DFT results

r2SCAN+rVV10 predicts that the ThN (100) (Fm-3m)/MgS (100) (Fm-3m) interface, lattice match 2 (remark: this method failed a lab check: work of separation) has a separation work of 0.822 J/m^2.

r2SCAN+rVV10 with HSE06 band edges gives Co (0001) (P63/mmc) deposited on AlInAs2 (100) (P-4m2) [zincblende (110)] (remark: this method failed a lab check: a barrier's change between two metals on one substrate) an Ec − EF at the interface of 0.475 eV and an EF − Ev at the interface of 0.923 eV.

r2SCAN+rVV10 predicts that the Cr (110) (Im-3m)/LaYO3 (100) (Pnma) interface (remark: this method failed a lab check: work of separation) has a separation work of 2.09 J/m^2.

HSE06 with spin–orbit coupling gives the AlxGa1−xN (x = 0.125)/InxAl1−xN (x = 0.0625) interface grown on GaN(0001) a conduction band offset of the second layer with respect to the first layer of 0.826 eV, a calculated Eg(first layer) of 3.47 eV and a calculated Eg(second layer) of 4.72 eV.

r2SCAN+rVV10 gives the CdS (10-10) (P63mc)/HfSiO4 (100) (I41/amd) interface a separation work of 0.383 J/m^2, a minimum interfacial distance of 2.42 Å and an interface dipole potential of 0.643 eV.

r2SCAN+rVV10 with HSE06 band edges gives the Bi2Te2S (0001) (R-3m)/HfO2 (101) (P42/nmc) interface a valence band offset of the film with respect to the substrate of 2.87 eV and a conduction band offset of the film with respect to the substrate of -3.20 eV.

r2SCAN+rVV10 gives the Ni3Sn4 (001) (C2/m)/InGaP2 (001) (P-4m2) [zincblende (100)] interface (remark: this method failed a lab check: work of separation) a separation work of 1.21 J/m^2.

r2SCAN+rVV10 with HSE06 band edges predicts that I4/mmm Ba4As2O(001) on R-3m Sb2Te3(0001) has a valence band offset of the film with respect to the substrate of 0.0638 eV and a conduction band offset of the film with respect to the substrate of 0.985 eV.

HSE06 with spin–orbit coupling gives the InxGa1−xAs (x = 0.375)/InxGa1−xAs (x = 0.5) interface grown on In0.375Ga0.625As(001) a conduction band offset of the second layer with respect to the first layer of -0.00256 eV, a valence band offset of the first layer with respect to the second layer of -0.0323 eV, a calculated Eg(first layer) of 0.743 eV and a calculated Eg(second layer) of 0.708 eV.

r2SCAN+rVV10 with HSE06 band edges predicts that Fm-3m Mg2Ge(110) on C2/m SrBi2O4(100) has a valence band offset of the film with respect to the substrate of 3.83 eV and a conduction band offset of the film with respect to the substrate of 0.717 eV.

r2SCAN+rVV10 with HSE06 band edges gives CuZn (110) on a corundum-type Al2O3 (11−20) substrate an Ec − EF at the interface of 3.36 eV.

r2SCAN+rVV10 gives the SiC (110) (F-43m)/CuAlTe2 (110) (I-42d) interface a separation work of 1.41 J/m^2, a minimum interfacial distance of 1.99 Å and an interface dipole potential of 0.382 eV.

r2SCAN+rVV10 gives the BaTiO3 (010) (Amm2)/Bi2O2Se (103) (I4/mmm) interface a separation work of 1.18 J/m^2, a minimum interfacial distance of 1.85 Å and an interface dipole potential of -0.146 eV.

r2SCAN+rVV10 with HSE06 band edges predicts that the MnF2 (100) (P42/mnm)/SnTe (100) (Fm-3m) interface has a valence band offset of the film with respect to the substrate of -2.84 eV and a conduction band offset of the film with respect to the substrate of 1.72 eV.

HSE06 with r2SCAN's spin-orbit shift gives BiBrTe on ZrS3 a calculated Eg(bottom layer) of 2.01 eV and a calculated Eg(top layer) of 1.41 eV.

r2SCAN+rVV10 predicts that the TlAlF4 (001) (P4/mmm)/RbAlF4 (001) (P4/mbm) interface has a separation work of 0.766 J/m^2, a minimum interfacial distance of 2.73 Å and an interface dipole potential of 1.49 eV.

r2SCAN+rVV10 with HSE06 band edges gives V (110) on a CaZrO3 (001) substrate an Ec − EF at the interface of 0.831 eV.

r2SCAN+rVV10 gives Pm-3m SmRh(110) on P6/mmm YGa2(10-11) a separation work of 2.27 J/m^2, a minimum interfacial distance of 2.58 Å and a contact potential Vc of -0.657 eV.

r2SCAN gives Tl on top of a-HfO2 (remark: a learned potential made the glass) a vacuum work function of the electrode cleaved from the insulator of 3.49 eV and a W_sep (unrelaxed) of 0.317 J/m^2.

HSE06 with spin-orbit coupling where it matters, at 300 K gives chalcopyrite BeGeAs2 a HSE06 hole DOS mass of 0.40 m_e.

r2SCAN+rVV10 with HSE06 band edges gives MoTeS on MoTe2 a conduction band offset of the top layer with respect to the bottom layer of -0.885 eV.

r2SCAN+rVV10 predicts that the CuScO2 (10-10) (P63/mmc)/MoSe2 (0001) (P63/mmc) interface has a separation work of 0.410 J/m^2, a minimum interfacial distance of 2.71 Å and an interface dipole potential of -0.0656 eV.

r2SCAN+rVV10 with HSE06 band edges gives HfW2 (110) (Fd-3m) deposited on LaGaO3 (001) (Pnma) (remark: this method failed a lab check: a barrier's change between two metals on one substrate) an Ec − EF at the interface of 1.67 eV and an EF − Ev at the interface of 3.84 eV.

r2SCAN+rVV10 predicts that Fm-3m Ag(100) on P-3m1 Pr2O2Se(01-11) (remark: this method failed a lab check: work of separation) has a separation work of 0.856 J/m^2.